| compound | case | method | mean bond distance from Sb in the top atomic layer to neighbouring host atoms [Å] | average Sb bond length to host neighbours, 4th atomic layer [Å] | average Sb–host bond length in the fifth layer [Å] |
|---|---|---|---|---|---|
| clean (11-20) surface of GaN | neutral Sb atom on N's site, 1.14 nm² surface cell | r2SCAN+rVV10 | 2.62 | 2.55 | 2.54 |